First-principles data

Crystal	Space group	Case	Method	Result
cubic KBH4 (001) surface	F-43m	10.0 Å thick film	HSE06 hybrid DFT	electron affinity 0.69 eV
orthorhombic Ti2NbCN2	Imm2	P atom occupying a N lattice site (site 2 of 2), x_P = 10%	optB88-vdW	density of states within about 0.4 eV of the Fermi level 0.418 states/eV per atom